* LaPdGa [No. 189], substitutional In on the Pd site (next to 3 Ga and 6 La), 16.7% In: r²SCAN+SOC N(E) within ~0.4 eV of E_F 0.596 states/eV per atom
* Ti3NbGe8 [C222], neutral Ge vacancy (next to 5 Ge, 1 Nb and 4 Ti), 24-atom cell: r2SCAN N(E) within ~0.4 eV of E_F 0.439 states/eV per atom
* PtCu [No. 141], neutral Cu vacancy, 32-atom cell: HSE06 N(E) within ~0.4 eV of E_F 0.491 states/eV per atom
* HfTa2Si2 [No. 127]: PBEsol N(E) within ~0.4 eV of E_F 0.294 states/eV per atom
* CuIn [No. 12], substitutional Pb on the In site (next to 6 Cu and 6 In), 1 in 15: SCAN+rVV10 N(E) within ~0.4 eV of E_F 0.254 states/eV per atom
* rock-salt NbC [No. 225], substitutional La on the Nb site, 1 in 27: PBEsol N(E) within ~0.4 eV of E_F 0.371 states/eV per atom
* Cu3In [I4/mmm], Au substituting for Cu (site 2 of 2), 1 in 24: r2SCAN N(E) within ~0.4 eV of E_F 0.267 states/eV per atom
* Zr2MoCu [Fm-3m], neutral Zr vacancy, 32-atom cell: PBEsol N(E) within ~0.4 eV of E_F 0.740 states/eV per atom
* LaY4Ag [No. 123], substitutional Cu on the Ag site, 1 in 4: PBEsol N(E) within ~0.4 eV of E_F 1.400 states/eV per atom
* Ti2Zr2MoC5 [No. 160], substitutional Hf on the Zr site (site 1 of 2), 1 in 8: PBEsol N(E) within ~0.4 eV of E_F 0.270 states/eV per atom
* Zr4N5 [No. 12], neutral N vacancy (6-fold site), 27-atom cell: PBEsol N(E) within ~0.4 eV of E_F 0.278 states/eV per atom
* TiNbC [No. 160], neutral Ti self-interstitial, 24-atom cell: HSE06 N(E) within ~0.4 eV of E_F 0.436 states/eV per atom
* CaMgAl4 [No. 216], neutral Al on the Mg site, 48-atom cell: HSE06 (remark: doubtful) N(E) within ~0.4 eV of E_F 0.471 states/eV per atom
* Sc3NiAl5 [No. 157], neutral Ar interstitial defect, 27-atom cell: OFR2 N(E) within ~0.4 eV of E_F 0.391 states/eV per atom
* Rh2NiInB [No. 123], neutral In vacancy, 30-atom cell: HSE12 N(E) within ~0.4 eV of E_F 0.440 states/eV per atom
* Ta9Co2S6 [No. 189]: r2SCAN N(E) within ~0.4 eV of E_F 0.503 states/eV per atom